Computed values

MS-PBEl gives a neutral bismuth-on-calcium antisite defect (site 2 of 2) in BiCa8Sb5 (space group I-4) (supercell size: 28 atoms, reference: pure elements) (remark: doubtful: it includes the strain energy of another functional's geometry) a formation energy of 1.54 eV.

MS2 gives HfTi3O8 (space group Cm) a computed widest gap near the Fermi level of 2.640 eV and a computed gap between filled and empty levels of 2.640 eV.

PBEsol+SOC gives an InTi3(110) slab (space group Fm-3m) (film thickness 9.3 Å) (remark: doubtful: the cells may differ in a second way, such as a distortion that only some of them made, so their differences needn't come from the stated change) a magnetic moment of 0.14 μB per atom.

SevenNet-l3i5 (machine-learned potential) predicts that a neutral O vacancy (site 1 of 3) in PdTe2O5 (space group C2/c) (32-atom cell, from the pure elements) has a formation energy of 1.83 eV.

DFT-PBEsol gives Ir3Zr2Mg (space group P4/mmm) a density of states within about 0.4 eV of the Fermi level of 0.520 states/eV per atom.

BEEF-vdW gives the (100) surface of RaBe2P2 (space group I4/mmm) (9.4 Å film) (remark: doubtful: it includes the strain energy of another functional's geometry) a surface energy of 0.88 J/m².

DFT-r2SCAN predicts that Bi substituting for Ca in CaF2 (space group Fm-3m) (1 in 8) has a lattice constant a of 5.515 Å, a mean distance from the doped site to its 8 nearest neighbours of 2.505 Å and a change in volume per atom of 4.263 %.

DFT-HSE06 predicts that a neutral Cu interstitial in ZrCuSn (space group P31m) (27-atom cell) has a density of states within about 0.4 eV of the Fermi level of 0.376 states/eV per atom.

DFT-HSE06 predicts that a neutral vanadium vacancy defect in WV6Si (space group Pm-3) (supercell size: 32 atoms, reference: pure elements) (remark: doubtful: it includes the strain energy of another functional's geometry) has a formation energy of 3.42 eV.

DFT-r2SCAN predicts that a Rh5W(010) slab (space group Amm2) (film thickness 4.1 Å) has a mean distance to the nearest neighbour of 2.532 Å, a distance between the film's outermost nuclei of 2.655 Å and a shortest distance between two atoms of 2.433 Å.

DFT (LDA) gives the (100) surface of Th2NSbO (space group I-4m2) (10.0 Å film) (remark: doubtful: it includes the strain energy of another functional's geometry) a surface energy of 1.57 J/m².

DFT-PBEsol predicts that a neutral tantalum vacancy defect (site 5 of 7) in ordered Ta1.75Nb0.25N (space group P3m1) (supercell size: 48 atoms, reference: pure elements) has a formation energy of 2.80 eV.

DFT-r2SCAN predicts that a Ta4C2SbAs(11-20) slab (space group P-6m2) (film thickness 5.0 Å) has a density of states within about 0.2 eV of the Fermi level of 0.526 states/eV per atom.

DFT-PBEsol gives the neutral carbon interstitial in Ga9Zr2Y (space group P4/mmm) (simulation box of 24 atoms) a density of states within about 0.4 eV of the Fermi level of 0.370 states/eV per atom.

DFT-r2SCAN gives magnesium incorporated on the tungsten sublattice in WO3 (space group Pbcn) (1 of 8 replaced) a lattice constant a of 7.893 Å, a lattice constant b of 7.424 Å, a lattice constant c of 7.496 Å, a mean distance from the doped site to its 6 nearest neighbours of 2.001 Å and a change in volume per atom of 0.801 %.

r²SCAN+rVV10+SOC gives W substituting for Sb (site 2 of 2) in In4Sb3Se (space group I-42m) (1 in 12) a density of states within about 0.4 eV of the Fermi level of 0.279 states/eV per atom.